DFT results

NH2/NH-terminated β-Si3N4(0001) (6.0 NH2 nm⁻², 6.0 NH nm⁻²), reaction N-SiH3* + NH3 → N-SiH2(NH2)* + H2 (co-reactant's ligand exchange; following N-H* + SiH3(NiPr2) → N-SiH3* + HNiPr2; the grafted Si is bonded to one NH of the surface), cell cross-section 1.50 nm² parallel to the surface by ωB97M-V//r²SCAN+rVV10 with a CCSD(T) cluster correction (remark: r2SCAN+rVV10 missed its lab check on barriers) => E_a from the adsorbed state 1.49 eV, transition-state energy relative to the separated reactants 1.24 eV, ΔE‡_rev (adsorbed products) 1.80 eV
amorphous gallium zinc oxide with an atomic Ga:Zn ratio of 2:1, Zn atom (bonded to 4 O; 3.11 Å from the defect) at an O vacancy (charge 0; the missing O was bonded to 3 Ga; nearest metals Ga at 1.6 Å, Ga at 1.7 Å, Ga at 2.4 Å, Ga at 2.8 Å and Zn at 3.1 Å) by r2SCAN meta-GGA (remark: such values missed their lab check; a learned potential made the glass; includes a lasting rearrangement of the glass) => nuclear quadrupole coupling constant C_Q of ⁶⁷Zn -19.7 MHz, EFG tensor asymmetry 0.89